First-principles data

crystal	case	method	average formation energy per adsorbate at a coverage of 0.9 nm⁻², relative to gas-phase H<sub>2</sub> [eV]	average formation energy per adsorbate at a coverage of 2.6 nm⁻², relative to gas-phase H<sub>2</sub> [eV]	average formation energy per adsorbate at a coverage of 5.2 nm⁻², relative to gas-phase H<sub>2</sub> [eV]	average formation energy per adsorbate at a coverage of 7.7 nm⁻², relative to gas-phase H<sub>2</sub> [eV]	average formation energy per adsorbate at a coverage of 10.3 nm⁻², relative to gas-phase H<sub>2</sub> [eV]	average formation energy per adsorbate at a coverage of 13.8 nm⁻², relative to gas-phase H<sub>2</sub> [eV]
an adlayer of atomic H on Rh(100)	1.16 nm² cell	r²SCAN+rVV10//rev-vdW-DF2	-0.64	-0.65	-0.65	-0.63	-0.62	-0.62